Calculated properties

bare Pt(111), reaction MoCp2H2 → MoH(C5H5)2* + H* (MoCp2H2 = bis(cyclopentadienyl)dihydridomolybdenum), 1.07 nm² cell by r2SCAN+rVV10 (remark: its electronic state is in doubt) → Bader net atomic charge of the reacting Pt at the saddle point -0.19 e, Bader net atomic charge of the reacting Mo at the saddle point 1.38 e, Bader net atomic charge of the reacting H at the saddle point 0.00 e